Q: What does r2SCAN meta-GGA give for substitutional vanadium on the Zr site in t-zirconium oxide?
A: The distance from the V atom to its nearest neighbour, O (charge -2) is 2.08 Å and the displacement of the V atom from the lattice site (charge -2) is 0.30 Å.